Calculations on Ti2Cu (Fd-3m) with DFT (PBEsol) yield a magnetic moment of 0.16 μ_B/atom.

Calculations on AlB5N3Sb3 (Amm2, orthorhombic) (at the lattice parameters of AlB5N3As3) with r²SCAN+rVV10 yield an average distance from each atom to its closest neighbor of 1.638 angstrom and an average distance from the Sb site to its first coordination shell of 1.959 angstrom.

With optB86b-vdW, we obtain for Ta3Ru4Zn (R-3m, rhombohedral) a D(E) averaged from about 0.2 eV below to about 0.2 eV above EF of 0.572 states/eV per atom.

Calculations on CsNaBr2 (P4/nmm, tetragonal) (at the lattice parameters of CsAgBr2) with DFT (PBEsol) (remark: doubtful) yield a direction-averaged hole mass mh (harmonic mean) of 1.105 m_e.

Calculations on LaInSeTe (R3m, rhombohedral) with BLYP yield a direction-averaged hole mass mh (harmonic mean) of 0.373 m_e, a GH of 11.81 GPa, a Young's modulus (Voigt–Reuss–Hill average) of 29.18 GPa, an elastic stiffness coefficient c11 of 45.63 GPa and an elastic stiffness coefficient c12 of 13.17 GPa.

With PET-OMAD-S (machine-learned potential), we obtain for LaLiCdAs2 (P3m1, trigonal) ((0001)-plane biaxial strain: -0.75%) a volume of 23.0 A^3/atom.

With DFT (r2SCAN), we obtain for Hf3RhMn2Al3 (P-62m) a formation energy per atom of -0.49 eV per atom.

With vdW-DF, we obtain for Ti2Zr2Se7Te (Pm, monoclinic) (remark: doubtful: it includes the strain energy of another functional's geometry) a formation energy per atom of -1.24 eV per atom.

With hybrid DFT (HSE06), we obtain for Zn7S3Se4 (Imm2, orthorhombic) a theoretical minimum vertical band gap of 2.582 eV.

Calculations on Sr2AgAuBi2 (P-4m2, tetragonal) (+1% [100] uniaxial strain) with v2-sregTM yield a theoretical energy gap of 0.00 eV.

With MACE-MPA-0 (machine-learned potential), we obtain for Ni3AgCu2 (P3m1, trigonal) a formation energy per atom of 0.14 eV per atom.

With r²SCAN+rVV10, we obtain for MoVTe4 (P-3m1, trigonal) ((0001)-plane biaxial strain: +2%) a theoretical energy gap of 0.00 eV.